Calculations on Zr₂SnS₆ (#164) with LDA (remark: doubtful: it includes the strain energy of another functional's geometry) yield a formation enthalpy of -1.30 eV per atom. Calculations on Ti₂ZnN (#12) with optPBE-vdW yield a mean atomic volume of 13.3 Å3/atom. Calculations on ZrTi₂Ru (#99) with PET-OMAD-S (machine-learned potential) yield a mean atomic volume of 16.7 Å3/atom. With HSE06, we obtain for B2AsSb (P-4m2) (-2.25% uniaxial strain along [001]) a calculated band gap of 1.16 eV.